First-principles data

Ag3Cu3Sn2 in Pm was studied in GGA-PBEsol, where its unit-cell edge length a equals 4.879 Å, its cell length b equals 4.433 Å and its c lattice constant equals 5.960 Å.